Simulation summary

Calculations on La-site Hf paired with a vacancy on the O sublattice in A-type lanthanum(III) oxide (charge -2, spin 3/2, on the O site with 4 La at a mean 2.39 Å, about C3v symmetry, nucleus: La with 7 O at 2.36 to 2.80 Å, 3.69 Å from the atom with the most spin) with r2SCAN on HSE06 geometries (remark: the ground state is unsure) yield a spin density integrated over the atom's Voronoi cell of 0.154 electrons.
With r2SCAN+rVV10, we obtain for one He atom in glassy Ta3N5 (at one cell's bottleneck, in a ring of 4 Ta and 4 N atoms, centred 1.84 Å from the nearest atom of the undisturbed glass, closest contact He to N 2.04 Å) (remark: not checked against measurements; a learned potential made the glass; bonds of the glass change) an activation energy for permeation, from the gas phase to the top of the easiest path through the glass of 1.90 eV, a diffusion barrier (highest point on the lowest-barrier path through the glass, relative to the lowest-energy site) of 1.64 eV and a zero-point energy correction to the permeation barrier of 0.10 eV.
Calculations on an O atom (bonded to 3 In at 2.03 to 2.26 Å) in amorphous indium gallium zinc oxide with an atomic ratio of In:Ga:Zn = 5:1:3 (melt-quench model no. 5, without defects) with r2SCAN with semicore states (remark: such values missed their lab check; a learned potential made the glass) yield a ¹⁷O quadrupole coupling C_Q (eQV_zz/h) of 4.07 MHz.
With r2SCAN, we obtain for zirconium interstitial in amorphous Cu50Zr50 (optimized from starting points in the largest free-volume pockets, avg. over sites) (remark: a learned potential made the glass) a local magnetic moment of Zr in the relaxed position of 0 μB and a shortest interatomic distance from Zr after relaxation of 2.61 angstrom.
Calculations on Ti-site Pt in tetragonal strontium titanium oxide (charge +1, spin 1/2, about C1 symmetry, nucleus: Ti with 6 O at 1.84 to 2.07 Å, 3.98 Å from the atom with the most spin) with r2SCAN on HSE06 geometries (remark: some of the distortion may be the host's own) yield a spin density integrated over the atom's Voronoi cell of -0.004 electrons.
Calculations on a Pca2_1 Hf0.5Zr0.5O2 (011) slab in vacuum (8 cation layers) (polarization along c, alternating Hf and Zr planes, 1 Cl⁻ adsorbed on the positive surface and as many H⁺ on the negative surface per 37 Å² cell) with HSE06 on r2SCAN+rVV10 geometries (remark: not checked against measurements; the bare film is only metastable; sensitive to the arrangement of H) yield an IP − IP_bare (each from the bulk valence band edge and averaged over both faces) of 1.27 eV.
Calculations on the reaction of adsorbed AlH3Br with adsorbed ZrBr3 to adsorbed ZrHBr3 and adsorbed AlH2Br on Al-terminated D0₂₃-ZrAl3(110) with optB88-vdW//rev-vdW-DF2 (remark: the same calculation in rev-vdW-DF2 missed its lab check) yield an activation energy Ea (reference: reactants adsorbed separately) of 0.14 eV.
With PBEsol, we obtain for the band of the antisymmetric deformation of CH3 bonded to Al (2 modes per cell) at the reacting site after the step AlMe2* → AlMe* + Me* (earlier: AlMe3 monomer dissociates at its bond to Me) on pristine amorphous InGaZnO4 (cell covering 1.2 square nanometres) (remark: such values missed their lab check in r2SCAN+rVV10; one small patch, and a learned potential made the glass; the product may have lower forms) an intensity-weighted band centre (harmonic) of 1376 1/cm.
With r2SCAN, we obtain for an O atom (bonded to 3 Ga; 3.38 Å from the defect) at an O vacancy holding two H (charge 0; as two H on metals; the missing O was bonded to 3 Ga; nearest metals Ga at 1.6 Å, Ga at 2.0 Å, Ga at 2.1 Å, Ga at 3.0 Å and Ga at 3.6 Å) in amorphous Ga2O3 (remark: such values missed their lab check; a learned potential made the glass) a ¹⁷O quadrupole coupling C_Q (eQV_zz/h) of 5.72 MHz and a quadrupolar asymmetry of 0.48.
Calculations on interstitial Mn in cristobalite-like GeSe2 (space group I-42d) with r2SCAN+rVV10 yield a Q_Bader(Mn), q = +2 of 1.15 e, a Q_Bader(Mn), q = 0 of 1.10 e, a Q_Bader(Mn), q = -2 of 1.06 e and a Q_Bader(Mn), q = -3 of 0.99 e.
Calculations on the transfer of one iodine atom from SiH2I2* to the surface, leaving SiH2I*, on Ni/Si-terminated NiSi(111) at an initial coverage of 7.8 Ni* per nm² (1.16 nm² of surface per periodic cell) with optB88-vdW//rev-vdW-DF2 (remark: the same calculation in rev-vdW-DF2 missed its lab check on clean surfaces' barriers; the path may rise further; only an estimate, as no saddle converged; further bonds break past the saddle) yield an ETS relative to the gas-phase reactant of -3.64 eV.
Calculations on In-site Mg paired with In-site Zr in bixbyite indium sesquioxide (charge +1, spin 1/2, on the In site with 6 O at a mean 2.18 Å and the In site with 6 O at a mean 2.19 Å, about C1 symmetry, nucleus: In with 6 O at 2.12 to 2.32 Å, 4.82 Å from the atom with the most spin) with HSE06 (remark: the isotropic part lacks core polarization) yield an A_iso(¹¹⁵In) of -55.5 MHz and a ¹¹⁵In anisotropic HF coupling A_aniso (A∥ = A_iso + 2A_aniso) of 1.42 MHz.
Calculations on C on N's site next to C on N's site in wurtzite AlN (space group P63mc) (charge 0, atom: Al with 2 N at 1.85 Å and 2 C at 1.94 to 1.97 Å, 1.9 Å from the defect) with PBEsol ΔSCF on r2SCAN geometries (remark: such values missed their lab check, which had only other elements) yield an Al 2p core-level shift relative to the perfect crystal of -0.55 eV.
Calculations on the bimolecular gas-phase exchange RhCl(CO)2 + GeH4 → RhH(CO)2 + GeH3Cl with PW6B95-D3(BJ)//ωB97X-D3(BJ) (remark: not checked against measurements) yield a H(TS) − ΣH(isolated starting reactants) at 298 K for step 1 of 2 on the singlet path of -68.4 kJ mol⁻¹.
Calculations on O-site C paired with O-site C in polar orthorhombic hafnium dioxide (space group #29) (charge -1, spin 1/2, on the O site with 4 Hf at a mean 2.18 Å and the O site with 4 Hf at a mean 2.18 Å, about C1 symmetry, nucleus: Hf with 5 O at 2.07 to 2.22 Å and 2 C at 2.14 to 2.18 Å, 2.18 Å from the atom with the most spin) with DD-PBE0 on HSE06 geometries (remark: hardly checked against measurements for such a metal; the electron may be partly the host's own; the orbital term is left out, and may be large; the isotropic part lacks core polarization) yield an A_iso(¹⁷⁷Hf) of -10.4 MHz and a dipolar ¹⁷⁷Hf hyperfine coupling constant T (A∥ = a_iso + 2T) of 0.37 MHz.
With RPBE, we obtain for barium zirconium oxide (space group #221) (cubic perovskite, uniaxial tensile stress along [100], all other stress components zero) (remark: the same calculation in r2SCAN missed its lab check; in r2SCAN an instability sets in before the peak) an ideal strength in tension (first peak of the true stress vs. strain curve) of 17.0 GPa.
Calculations on an interstitial O2 molecule in amorphous In-Ga-Zn oxide (In:Ga:Zn = 1:4:1) (sites beside voids, averaged) with HSE06 + transition-state theory with r2SCAN prefactors (remark: a learned potential made the glass; not checked against measurements; it may sooner change its charge at most sites; a lower hop is often missed; one hop doesn't show how mobile it is) yield a log10 k for the minimum-barrier hop of O2 to a new site (k in s⁻¹), q = 0, at 100 °C of -18.4, a log10 k for the minimum-barrier hop of O2 to a new site (k in s⁻¹), q = 0, at 250 °C of -9.6 and a log10 k for the minimum-barrier hop of O2 to a new site (k in s⁻¹), q = 0, at 400 °C of -4.8.
Calculations on isolated Al(ads) on biaxially strained Ni(111) (ε = −1.5%, compressive) with transition-state theory on r2SCAN+rVV10 with RPBE's prefactor (remark: not checked against measurements; only a scale, as the barrier is under 3 kT) yield a single-path hopping rate in the most favorable direction at 25 °C of 1.6e+11 s⁻¹, a single-path hopping rate in the most favorable direction at 100 °C of 2.8e+11 s⁻¹, a single-path hopping rate in the most favorable direction at 250 °C of 5.4e+11 s⁻¹ and a single-path hopping rate in the most favorable direction at 400 °C of 7.8e+11 s⁻¹.
With CCSD(T)//ωB97X-D3(BJ), we obtain for the gas-phase dissociative electron attachment e⁻ + ZrCl4(PH3) → ZrCl3(PH3)⁻ + Cl (remark: not checked against measurements) a 0 K thermochemical threshold energy of 3.37 eV.
With PBEsol (partly with r2SCAN force constants) + T-matrix and Boltzmann transport, we obtain for Ga-site Cr in wurtzite gallium mononitride (space group #186) (neutral defect with 3 unpaired electrons, directionally averaged) (remark: the same calculation in r2SCAN missed its lab check; leaves out scattering by the defect's spin or reorientation; from a small supercell, whose images affect the defect strongly; the force constants are rough; sensitive to a small gap between the defect's levels) a concentration of defects at which the phonon thermal conductivity at 300 K falls by 10% of 4.8e+18 cm⁻³ and a concentration of defects at which the phonon thermal conductivity at 300 K falls by 50% of 7.9e+19 cm⁻³.
With detailed balance with unit sticking on optB88-vdW//rev-vdW-DF2, we obtain for Co(CO)3(NO) adsorbed on Co/Si-terminated CoSi2(110) (remark: the same calculation in rev-vdW-DF2 missed its lab check on binding energies; a bond is so stretched that an adsorbate may be little more than its pieces; a ligand is bound by another atom than usual) a log₁₀ of the desorption rate coefficient in s⁻¹ at 200 °C of -6.0, a log₁₀ of the desorption rate coefficient in s⁻¹ at 300 °C of -1.7 and a log₁₀ of the desorption rate coefficient in s⁻¹ at 400 °C of 1.3.
Calculations on interstitial Ta in β-Si3N4 (space group P63/m) (net spin 2 μB at charge +1 and 1 μB at charge 0) with HSE06 (remark: such values missed their lab check) yield a Franck–Condon shift dFC in charge state +1, from the geometry of charge state 0 of 0.65 eV, a Huang–Rhys factor in charge state +1, starting from the geometry of charge state 0 of 9.3, a ħΩ (charge +1, +1/0 configuration coordinate) of 57 meV, a Franck–Condon shift dFC in charge state 0, from the geometry of charge state +1 of 0.60 eV, a Huang–Rhys factor in charge state 0, starting from the geometry of charge state +1 of 8.8 and a ħΩ (charge 0, +1/0 configuration coordinate) of 54 meV.
Calculations on Sc on Zn's site in zinc-blende ZnSe (space group F-43m) (with the pure elements as reservoirs) with rev-vdW-DF2 with HSE06 band edges (remark: not checked against measurements) yield a formation energy ΔEf with the Fermi level at the center of the bandgap of -1.52 eV and a most stable charge state with the Fermi level at midgap of 1 e.
Calculations on a Ge dangling bond (backed by two Si and one Ge) near the interface of SiO2 on relaxed Si0.5Ge0.5(001) (0.5 Å into the Si0.5Ge0.5 from interface 2, total charge +1, reaction: Ge-H + H on an anion → bare Ge + H2) with r2SCAN + harmonic transition-state theory (remark: one path at one site in one model; only H's modes are counted; no tunnelling; the same calculation in HSE06 missed its lab check) yield a hydrogen/deuterium rate ratio of the forward reaction at 125 °C of 3.7, a hydrogen/deuterium rate ratio of the forward reaction at 400 °C of 2.3, a deuterium kinetic isotope effect (kH/kD) for the backward reaction at 125 °C of 2.0 and a deuterium kinetic isotope effect (kH/kD) for the backward reaction at 400 °C of 1.9.
Calculations on the gas-phase abstraction Rh(C2H4)2(acac) + Cl → Rh(CH3C(O)CHC(CH2)O)(C2H4)2 + HCl (acac: acetylacetonate) with ωB97X-D3(BJ) yield a change in entropy from reactants to products at 298 K and 1 bar of 23.9 J/(mol K) and a zero-point energy correction to the reaction enthalpy of -16.9 kJ mol⁻¹.
Calculations on the reaction SiH3(NiPr2) → SiH3* + NiPr2* (dissociative adsorption) on clean anatase-TiO2(101) (calculated in a cell of 1.16 square nanometers) with r2SCAN+rVV10 (remark: so low a frequency is only rough) yield a lower limit of the transition-state imaginary vibrational frequency of 71 1/cm.
With HISS, we obtain for an interface-adjacent H interstitial in the HfO2/GaN(0001) heterostructure (4.6 Å into amorphous HfO2 from interface 2, N face (000-1) of GaN against HfO2, bonded to 1 O at charge +1 and to 3 Hf at charge -1) (remark: one site in one model; the H stays a proton, with its electrons on the stack's own atoms; the same calculation in HSE06 missed its lab check) an effective correlation energy U_eff at charge state 0 of -2.52 eV.
Calculations on F⁻ attack with NH4⁺ on the Ge-Ge bond of GeH(GeH3)2-GeH3 in aqueous solution (germanium cluster model) (1 M pre-complexed etchant, +3 explicit H2O, direct reaction, no adduct formed) with ωB97M-V/C-PCM//B3LYP-D4 (remark: this method missed its lab check) yield a complexation free energy at 25 °C (reactant complex minus separated reactants) of 49.2 kJ mol⁻¹, a relative Gibbs energy ΔG of the intermediate (bond cleaved, incoming group bound to the central atom, 25 °C, separated reactants as zero) of 152.6 kJ mol⁻¹, a ΔG(TS2, Ge–O formation + H transfer) vs. separated reactants at 25 °C of 154.4 kJ mol⁻¹ and a relative free energy of the product complex (PC) at 25 °C, with the sum of the isolated reactants set to zero of 75.1 kJ mol⁻¹.
With PBEsol on r2SCAN+rVV10 geometries, we obtain for a Pca2_1 ZrO2 (001) slab in vacuum (6 cation layers) (c-polar, 1×2 cell, 2 OH⁻ on the +P face and 2 H⁺ on the −P face, 1 Y-for-Zr and 1 H interstitial per 53 Å² cell, dopants in the surface cation layer at the −P end) (remark: not checked against measurements; sensitive to the arrangement of H) a doping-induced change in the vacuum level difference (positive polar surface minus negative polar surface) of 0.00 eV.
With HSE06 ΔSCF, we obtain for an O atom (bonded to 2 Hf at 1.90 to 1.92 Å with an angle of 141°; 2.7 Å from the defect's centre; 0.7 Å into the monoclinic HfO2 from the interface) at an O vacancy (charge 0; 3.4 Å into the monoclinic HfO2 from the interface) in a stack of monoclinic HfO2(001) film on an amorphous SiO2 substrate (remark: atoms' shifts narrowly missed their lab check; one small model of the interface) a ΔBE (O 1s, same atom, with defect minus without) of -0.04 eV.
With ωB97M-V//PBE0-D3(BJ) in PySCF, we obtain for the gas-phase reaction cyclo[C(CO)CHCHCHCH] → cyclo[CCHCHCHCH] + CO (remark: not checked against measurements) an enthalpy of reaction at 298 K of 298.5 kJ mol⁻¹.
With r2SCAN+rVV10, we obtain for a freestanding (110)-oriented rutile TiO2 (P42/mnm) film 6 cation layers thick (2×1 in-plane supercell, bare slab, 1 Ta replacing Ti plus 1 N replacing O in a 38 Å² cell, dopants in the film's middle layers) (remark: not checked against measurements) a solution energy (taking up monoclinic TaON and giving off rutile TiO2) of 0.656 eV per Ta and a doping-induced change in vacuum-level offset (absolute value) of 0.12 eV.